compound & symmetry & system & lab value & method & remark & result \\
\hline
lithium gallium selenide & I$\bar{4}$2d, No. 122 & - & - & DFT (PBEsol) & - & formation energy -0.88 eV/atom \\
CaGaGeH & P3m1, No. 156 & - & - & DFT (r2SCAN) & without LO-TO splitting & highest zone-center phonon 1250 cm-1 \\
Cr$_2$MnSb$_3$ & P$\bar{3}$m1, No. 164 & ε$_{biax}$ = +1% in the (0001) plane & - & DFT (r2SCAN) & - & magnetic moment 1.57 μB/atom \\
KNa$_3$In$_2$Al$_2$ & P$\bar{4}$m2, No. 115 & +0.5% [110] uniaxial strain & - & PBE+D3 & - & computed band gap 0.00 eV \\
HfTi$_2$VO$_8$ & Pm, No. 6 & +0.8% [100] uniaxial strain & - & DFT (r2SCAN) & - & volume 10.8 Å³/atom \\
InGaPSb & R3m, No. 160 & - & - & DFT (PBEsol) & - & lattice constant a 4.239 Å; lattice constant c 20.74 Å; density 5.205 g/cm³; mean distance to the nearest neighbour 2.476 Å \\
triiron phosphide & I$\bar{4}$, No. 82 & -1% [001] uniaxial strain & unstrained Fe3P (Fe3P type, I-4): a = 9.11, c = 4.46 Å, density = 7.11 g/cm³ & DFT (PBEsol) & - & lattice constant a 8.927 Å; lattice constant c 4.271 Å; density 7.747 g/cm³; mean distance to the nearest neighbour 2.226 Å; shortest distance from Fe to its first shell of neighbours 2.209 Å; longest distance from Fe to its first shell of neighbours 2.850 Å \\
Cd$_3$S$_2$Se & P3m1, No. 156 & - & - & DFT (LDA) & - & lowest optical phonon at the zone centre (negative if imaginary) 33.15 cm⁻¹ \\
Ag$_5$CuSn$_2$ & Pmm2, No. 25 & ε$_{biax}$ = -1% in the (100) plane & - & PET-OMAD-S (machine-learned potential) & - & volume 17.3 Å³/atom \\
Fe$_4$PbSi$_3$ & R3, No. 146 & - & - & MACE-MPA-0 (machine-learned potential) & without LO-TO splitting & highest zone-center phonon 352 cm-1 \\
TaNbP2 & Pc & +2% biaxial strain in the (001) plane & - & DFT (PBEsol) & - & volume 15.8 Å³/atom \\
In2Al2AsSb3 & Pmm2 & +0.8% biaxial strain in the (100) plane & - & DFT (PBEsol) & - & lattice constant a 4.381 Å; lattice constant b 4.461 Å; lattice constant c 12.46 Å; density 4.934 g/cm³; mean distance to the nearest neighbour 2.659 Å; shortest distance from In to its first shell of neighbours 2.684 Å \\
CuZn$_7$O$_8$ & Amm2, No. 38 & - & - & DFT (PBEsol) & - & formation energy -1.31 eV/atom \\
Hf$_4$Zr$_3$C$_3$N$_4$ & I4mm, No. 107 & -1% [100] uniaxial strain & - & PET-MAD-S 1.6 (machine-learned potential) & - & volume 12.2 Å³/atom \\
stannite-type copper zinc germanium sulfide & - & - & band gap = 2.25 eV (stannite, 300 K, direct) & hybrid DFT (HSE06) & - & computed band gap 1.32 eV \\
CrFePtPd & Pmm2, No. 25 & under +3.38% shear between [001] and [010] & - & DFT (PBEsol) & - & density of states within about 0.4 eV of the Fermi level 0.952 states/eV per atom; largest spin moment on one atom 2.812 μB; energy relative to the unstrained cell 6.732 meV/atom; shear stress 4.732 GPa \\